Simulation summary

| formula | case | functional | remark | thermochemical reaction threshold ΔE(0 K) [eV] |
|---|---|---|---|---|
| gas-phase dissociative ionization e⁻ + ZrMe3 → ZrMe2⁺ + CH3 + 2 e⁻ | - | B2GP-PLYP-D3(BJ)//ωB97X-D3(BJ) | not checked against measurements | 9.28 |
| gas-phase dissociative ionization e⁻ + SiMe2(OSiH3) → SiMe2⁺ + SiH3O + 2 e⁻ | - | CCSD(T)//ωB97X-D3(BJ) | not checked against measurements | 12.43 |
| electron-induced heterolysis SiH(SH) → SiH⁺ + SH⁻ in the gas phase | - | PBE0-D3(BJ)//ωB97X-D3(BJ) | not checked against measurements | 9.70 |
| dissociative electron capture by Zn(NCO)₂ in the gas phase giving Zn(NCO) + NCO⁻ | - | CCSD(T)//ωB97X-D3(BJ) | not checked against measurements | 1.01 |
| electron-induced loss of a singly charged fluorine cation from gas-phase CrOF₂ leaving neutral CrOF and 2 free electrons | - | ωB97M-V//ωB97X-D3(BJ) | not checked against measurements | 22.30 |
| capture of a free electron by vapor-phase BCl₃(OH₂) with dissociation to BCl₃⁻ + H₂O | - | PBE0-D3(BJ)//ωB97X-D3(BJ) | not checked against measurements | -0.36 |
| the gas-phase dissociative electron attachment e⁻ + MoO2(NMe2) → MoO(NMe2)⁻ + O | - | r²SCAN-D4//ωB97X-D3(BJ) | not checked against measurements | 6.24 |
| ionizing electron–AsCl₂(NCO) collision in the gas phase that yields the AsCl₂ cation, a neutral NCO fragment and 2 free electrons | - | CCSD(T)//ωB97X-D3(BJ) | not checked against measurements | 11.90 |
| gas-phase dissociative ionization e⁻ + SnMe(vinyl) → Sn(vinyl) + CH3⁺ + 2 e⁻ | - | B2GP-PLYP-D3(BJ)//ωB97X-D3(BJ) | not checked against measurements | 12.11 |
| gas-phase dissociative ionization e⁻ + SnH3(NMe2) → SnH3 + NMe2⁺ + 2 e⁻ | - | CCSD(T)//ωB97X-D3(BJ) | not checked against measurements; a ground state's spin is unsure; the ion is taken intact, though it has a lower isomer | 11.57 |
| the gas-phase dissociative ionization e⁻ + BMe(NH3) → BMe⁺ + NH3 + 2 e⁻ | - | CCSD(T)//ωB97X-D3(BJ) | not checked against measurements | 9.14 |
| electron-impact ion-pair formation from gas-phase SiHF₂Br giving SiHFBr⁺ and F⁻ | - | PBE0-D3(BJ)//ωB97X-D3(BJ) | not checked against measurements | 11.29 |
| the gas-phase dissociative electron attachment e⁻ + BEt2Cl → BEt2⁻ + Cl | - | PBE0-D3(BJ)//ωB97X-D3(BJ) | not checked against measurements | 5.18 |
| gas-phase dissociative ionization e⁻ + Mg(NEtMe)(OH) → Mg(NEtMe)⁺ (rearranged) + OH + 2 e⁻ | - | ωB97M-V//ωB97X-D3(BJ) | not checked against measurements | 11.28 |
| loss of Cl⁻ from AlCl(SH) on gas-phase electron attachment to leave neutral Al(SH) | - | CCSD(T)//ωB97X-D3(BJ) | not checked against measurements | -0.27 |
| electron-induced heterolysis RuH(PF₃)₂ → RuH(PF₃)⁺ + PF₃⁻ in the gas phase | - | r²SCAN-D4//ωB97X-D3(BJ) | not checked against measurements | 9.87 |
| gas-phase dissociative ionization e⁻ + 2-C4F6 → CF3CC + CF3⁺ + 2 e⁻ | parent molecule: hexafluoro-2-butyne | CCSD(T)//ωB97X-D3(BJ) | - | 14.37 |
| gas-phase dissociative electron attachment e⁻ + GeMe3(CH2Ph) → GeMe3⁻ + CH2Ph | - | r²SCAN-D4//ωB97X-D3(BJ) | not checked against measurements | 1.55 |
| gas-phase dissociative electron attachment e⁻ + SiMeF3 → SiMeF2⁻ + F | - | CCSD(T)//ωB97X-D3(BJ) | not checked against measurements | 5.50 |
| EI fragmentation SiF₂(NH₂) + e⁻ → [NH₂]⁺ + SiF₂ + 2e⁻ (gas phase) | - | B2GP-PLYP-D3(BJ)//ωB97X-D3(BJ) | not checked against measurements | 13.66 |
| gas-phase dissociative electron attachment e⁻ + SiCl3(OiPr) → SiCl2(OiPr)⁻ + Cl | - | B2GP-PLYP-D3(BJ)//ωB97X-D3(BJ) | not checked against measurements | 2.26 |
| gas-phase dissociative ionization e⁻ + SnCl3(OtBu) → SnCl2(OtBu)⁺ + Cl + 2 e⁻ | - | ωB97M-V//ωB97X-D3(BJ) | not checked against measurements | 11.63 |
| EI fragmentation CoO(OH)₂ + e⁻ → [OH]⁺ + CoO(OH) + 2e⁻ (gas phase) | - | B2GP-PLYP-D3(BJ)//ωB97X-D3(BJ) | not checked against measurements; the double hybrid and the other functionals disagree | 14.26 |
| gas-phase ion-pair formation e⁻ + AlH2Ph → AlH2⁺ + Ph⁻ + e⁻ | - | PBE0-D3(BJ)//ωB97X-D3(BJ) | not checked against measurements | 10.10 |
| gas-phase ion-pair formation e⁻ + InMe2(SiH3) → InMe(SiH3)⁺ + CH3⁻ + e⁻ | - | r²SCAN-D4//ωB97X-D3(BJ) | not checked against measurements | 8.52 |
| electron-impact ion-pair formation from gas-phase GaF₃(C₂H₄) giving GaF₂(C₂H₄)⁺ and F⁻ | - | ωB97M-V//ωB97X-D3(BJ) | not checked against measurements | 9.55 |
| Br atom elimination from WO₂Br₂ upon gas-phase electron capture to leave the WO₂Br⁻ anion | - | ωB97M-V//ωB97X-D3(BJ) | not checked against measurements | 1.19 |
| the gas-phase dissociative electron attachment e⁻ + Mg(OH)(OiPr) → Mg(OH)⁻ + OiPr | - | B2GP-PLYP-D3(BJ)//ωB97X-D3(BJ) | not checked against measurements | 3.07 |
| the gas-phase dissociative ionization e⁻ + nacnac → CH3NC(CH3)CHC(CH3)N⁺ (rearranged) + CH3 + 2 e⁻ | parent molecule: the neutral radical of the N,N'-dimethyl-2,4-pentanediiminato ligand | PBE0-D3(BJ)//ωB97X-D3(BJ) | not checked against measurements | 8.37 |
| gas-phase ion-pair formation e⁻ + GaMe2(tBu) → GaMe(tBu)⁺ + CH3⁻ + e⁻ | - | ωB97M-V//ωB97X-D3(BJ) | not checked against measurements | 8.86 |
| electron-impact ion-pair formation from gas-phase Rh(O)H giving RhH⁺ and O⁻ | - | PBE0-D3(BJ)//ωB97X-D3(BJ) | not checked against measurements | 10.78 |
| the gas-phase dissociative electron attachment e⁻ + 4-MeC6H4NH2 → C7H7⁻ (SMILES Cc1cc[c]cc1) + NH2 | parent molecule: 4-methylaniline | r²SCAN-D4//ωB97X-D3(BJ) | not checked against measurements | 3.34 |